DFT results

MACE-MPA-0 (machine-learned potential) run on Cu₃AlS₄ (No. 121) finished: C44 = 37.39 GPa, polycrystalline Poisson's ratio ν (Hill average) = 0.352, longitudinal sound speed in the polycrystalline material = 5.293 km/s, transverse acoustic velocity vT in polycrystalline form = 2.529 km/s, ΘD (elastic) = 320.7 K
DFT-r2SCAN run on Sc₂RuCu (No. 225) finished: C44 = 56.84 GPa, polycrystalline Poisson's ratio ν (Hill average) = 0.325, longitudinal sound speed in the polycrystalline material = 5.456 km/s, transverse acoustic velocity vT in polycrystalline form = 2.776 km/s, ΘD (elastic) = 363.6 K
PET-OMat-S (machine-learned potential) run on TaAg₅ (No. 189) finished: C44 = 32.27 GPa, polycrystalline Poisson's ratio ν (Hill average) = 0.319, longitudinal sound speed in the polycrystalline material = 3.940 km/s, transverse acoustic velocity vT in polycrystalline form = 2.033 km/s, ΘD (elastic) = 261.1 K
SevenNet-l3i5 (machine-learned potential) run on Be₂CuInTe₄ (No. 121) finished: C44 = 25.58 GPa, polycrystalline Poisson's ratio ν (Hill average) = 0.308, longitudinal sound speed in the polycrystalline material = 3.664 km/s, transverse acoustic velocity vT in polycrystalline form = 1.929 km/s, ΘD (elastic) = 213.2 K
PET-OMat-S (machine-learned potential) run on In₂Ga₃As₄Sb (No. 160) finished: C44 = 24.79 GPa, polycrystalline Poisson's ratio ν (Hill average) = 0.266, empirically predicted hardness HV = 4.184 GPa, longitudinal sound speed in the polycrystalline material = 4.087 km/s, transverse acoustic velocity vT in polycrystalline form = 2.307 km/s, ΘD (elastic) = 253.3 K
SevenNet-0 (machine-learned potential) run on Be₃ZnS₂Te₂ (No. 156) finished: C44 = 19.31 GPa, polycrystalline Poisson's ratio ν (Hill average) = 0.375, longitudinal sound speed in the polycrystalline material = 4.294 km/s, transverse acoustic velocity vT in polycrystalline form = 1.923 km/s, ΘD (elastic) = 237.7 K
PET-OMat-S (machine-learned potential) run on NbCo₃B₂ (No. 191) finished: C44 = 186.8 GPa, polycrystalline Poisson's ratio ν (Hill average) = 0.262, longitudinal sound speed in the polycrystalline material = 7.498 km/s, transverse acoustic velocity vT in polycrystalline form = 4.261 km/s, ΘD (elastic) = 656.0 K
PET-OMat-S (machine-learned potential) run on BeMnO₂ (No. 122) (remark: not the ground state) finished: C44 = 83.07 GPa, polycrystalline Poisson's ratio ν (Hill average) = 0.348, longitudinal sound speed in the polycrystalline material = 7.307 km/s, transverse acoustic velocity vT in polycrystalline form = 3.526 km/s, ΘD (elastic) = 549.4 K
MACE-MPA-0 (machine-learned potential) run on Au₆InAl (No. 123) finished: C44 = 5.59 GPa, polycrystalline Poisson's ratio ν (Hill average) = 0.472, longitudinal sound speed in the polycrystalline material = 2.833 km/s, transverse acoustic velocity vT in polycrystalline form = 0.653 km/s, ΘD (elastic) = 84.64 K
PET-OMat-S (machine-learned potential) run on Ir₂AgCuAl₂ (No. 99) finished: C44 = 75.11 GPa, polycrystalline Poisson's ratio ν (Hill average) = 0.335, longitudinal sound speed in the polycrystalline material = 4.420 km/s, transverse acoustic velocity vT in polycrystalline form = 2.201 km/s, ΘD (elastic) = 302.0 K
SevenNet-l3i5 (machine-learned potential) run on B₅SbAs₄ (No. 160) finished: C44 = 54.19 GPa, polycrystalline Poisson's ratio ν (Hill average) = 0.276, empirically predicted hardness HV = 9.126 GPa, longitudinal sound speed in the polycrystalline material = 6.032 km/s, transverse acoustic velocity vT in polycrystalline form = 3.355 km/s, ΘD (elastic) = 454.0 K
GFN1-xTB (tight binding) run on In₄GaScN₆ (No. 143) finished: C44 = 17.98 GPa, polycrystalline Poisson's ratio ν (Hill average) = 0.344, longitudinal sound speed in the polycrystalline material = 4.112 km/s, transverse acoustic velocity vT in polycrystalline form = 2.003 km/s, ΘD (elastic) = 279.8 K
DFT-PBEsol run on CsRbZn₂SbP (No. 164) finished: C44 = 13.59 GPa, polycrystalline Poisson's ratio ν (Hill average) = 0.242, longitudinal sound speed in the polycrystalline material = 3.530 km/s, transverse acoustic velocity vT in polycrystalline form = 2.059 km/s, ΘD (elastic) = 217.5 K
PET-OMat-S (machine-learned potential) run on TaTiNbMo₅ (No. 107) finished: C44 = 43.50 GPa, polycrystalline Poisson's ratio ν (Hill average) = 0.374, longitudinal sound speed in the polycrystalline material = 5.325 km/s, transverse acoustic velocity vT in polycrystalline form = 2.390 km/s, ΘD (elastic) = 316.3 K
DFT-PBEsol run on PbSnO₃ (No. 148) finished: C44 = 17.86 GPa, polycrystalline Poisson's ratio ν (Hill average) = 0.253, longitudinal sound speed in the polycrystalline material = 3.075 km/s, transverse acoustic velocity vT in polycrystalline form = 1.770 km/s, ΘD (elastic) = 229.9 K
MACE-MPA-0+D3(BJ) (machine-learned potential) run on Hg3Zn2S5 (R3m) finished: C44 = 13.98 GPa, polycrystalline Poisson's ratio ν (Hill average) = 0.374, longitudinal sound speed in the polycrystalline material = 3.616 km/s, transverse acoustic velocity vT in polycrystalline form = 1.622 km/s, ΘD (elastic) = 190.8 K
SevenNet-l3i5+D3(BJ) (machine-learned potential) run on Ac₂HfN₂S₂ (No. 139) finished: C44 = 39.26 GPa, polycrystalline Poisson's ratio ν (Hill average) = 0.291, longitudinal sound speed in the polycrystalline material = 5.044 km/s, transverse acoustic velocity vT in polycrystalline form = 2.738 km/s, ΘD (elastic) = 339.2 K
MACE-MPA-0 (machine-learned potential) run on Sn₂ZrO₄ (No. 135) finished: C44 = 20.55 GPa, polycrystalline Poisson's ratio ν (Hill average) = 0.366
DFT-r2SCAN run on SrY2H8 (P4/mmm) finished: C44 = 24.24 GPa, polycrystalline Poisson's ratio ν (Hill average) = 0.226, longitudinal sound speed in the polycrystalline material = 5.406 km/s, transverse acoustic velocity vT in polycrystalline form = 3.216 km/s, ΘD (elastic) = 432.3 K
PET-OMat-S (machine-learned potential) run on Cu₃SbTe₄ (No. 121) finished: C44 = 17.58 GPa, polycrystalline Poisson's ratio ν (Hill average) = 0.376, longitudinal sound speed in the polycrystalline material = 3.376 km/s, transverse acoustic velocity vT in polycrystalline form = 1.507 km/s, ΘD (elastic) = 165.6 K
PET-OMat-S (machine-learned potential) run on PtCu₈ (No. 139) finished: C44 = 76.66 GPa, polycrystalline Poisson's ratio ν (Hill average) = 0.349, longitudinal sound speed in the polycrystalline material = 4.577 km/s, transverse acoustic velocity vT in polycrystalline form = 2.206 km/s, ΘD (elastic) = 319.9 K
DFT (LDA) run on CoGaGe (No. 129) (remark: doubtful) finished: C44 = 77.94 GPa, polycrystalline Poisson's ratio ν (Hill average) = 0.285, longitudinal sound speed in the polycrystalline material = 5.576 km/s, transverse acoustic velocity vT in polycrystalline form = 3.055 km/s, ΘD (elastic) = 424.6 K
DFT (LDA) run on LiTaPtZn (No. 216) finished: C44 = 136.8 GPa, polycrystalline Poisson's ratio ν (Hill average) = 0.308, longitudinal sound speed in the polycrystalline material = 4.684 km/s, transverse acoustic velocity vT in polycrystalline form = 2.469 km/s, ΘD (elastic) = 342.1 K
PET-OMat-S (machine-learned potential) run on Y₂Cu₂O₅ (No. 84) finished: C44 = 20.85 GPa, polycrystalline Poisson's ratio ν (Hill average) = 0.358, longitudinal sound speed in the polycrystalline material = 5.853 km/s, transverse acoustic velocity vT in polycrystalline form = 2.752 km/s, ΘD (elastic) = 402.0 K